transition-state theory on rev-vdW-DF2//r2SCAN+rVV10 (no better than guessing on published processes) predicts that the initial uptake of tricarbonyl(1,3-cyclohexadiene)ruthenium after the inhibitor bis(dimethylamino)dimethylsilane (100 Pa; a full layer wherever it stays) on bare (100) face of TiN vs. amorphous SiO₂ with 4.1 OH per nm² (precursor at 10 Pa) (remark: this method missed its lab check on sticking probabilities; first steps on ideal surfaces, not a film's selectivity; one patch of a glass that a learned potential made; the limits are for a further step that takes 1 s or no time; the slab has a lower form; this approach missed its lab check on selectivity; uptake on SiO2 may be too high; uptake on TiN(100) is rough) has a lower-bound log₁₀ uptake-rate ratio, TiN(100)/SiO₂, at 150 °C of 13.8, a lower-bound log₁₀ uptake-rate ratio, TiN(100)/SiO₂, at 250 °C of 10.9, an upper estimate of the log10 relative uptake rate, TiN (100) versus SiO₂, at 150 °C of 18.8 and an upper estimate of the log10 relative uptake rate, TiN (100) versus SiO₂, at 250 °C of 14.7.